DFT results

I-42d CuAlS2(103) on I-42d CuInS2(103) was studied in r2SCAN+rVV10 with HSE06 band edges (remark: not checked against measurements), where its valence-band offset (CuAlS2 minus CuInS2) equals -0.33 eV and its conduction-band offset (CuAlS2 minus CuInS2) equals 1.62 eV.

the TiGa3–3C-SiC(110) interface was studied in r²SCAN, where its interfacial energy equals 2.27 J/m².

Within r2SCAN+rVV10, the body-centered tetragonal In(110)/trigonal BaSb2O6(10-12) interface is found to have a minimum distance across the interface d_min of 2.11 Å and an interface dipole Δ of -0.50 eV.

Within r2SCAN+rVV10 with HSE06 band edges, a vertical PtSTe/phosphorene heterostructure of monolayers (remark: this method failed a lab check: barrier for holes) is found to have a valence-band offset (phosphorene minus PtSTe) of -0.312 eV.

the cubic ScNiBi(110)/rock-salt MgO(100) interface was studied in r2SCAN+rVV10, where its work per unit area to separate the interface into two free surfaces equals 0.67 J/m², its minimum distance across the interface d_min equals 2.29 Å and its interface dipole Δ equals 1.76 eV.

Within r2SCAN+rVV10, the hexagonal Ru(10-10)/tetragonal PbTiO3(100) interface is found to have a minimum distance across the interface d_min of 2.09 Å and an interface dipole Δ of 0.74 eV.

Within r²SCAN, the TaPt2–AlGaN2(0001) interface is found to have an interfacial energy of 1.94 J/m².

LuSi on 6H-SiC(0001) was studied in r²SCAN, where its interfacial energy equals 2.03 J/m².